Calculated properties

Formula & Symmetry & Case & Functional & Result \\
\hline
orthorhombic AlAsInP & #25 & uniaxial strain ε = +3% along [001] & GW (G₀W₀@LDA) & calculated electronic band gap 1.3 eV \\
BaRh2Sn & R-3m & - & HSE & cell volume per atom 25 Å^3/atom \\